{"compound": "β-Si3N4", "system": "cadmium substitutional on silicon (Cd_Si), net spin 1 μB at charge +1 and 2 μB at charge 0", "method": "HISS", "remark": "the spin is unsure", "mass-weighted atomic displacement between the relaxed +1 and 0 charge states [amu^½ Å]": 4.46, "largest shift in atomic position between the relaxed +1 and 0 charge states [Å]": 0.79}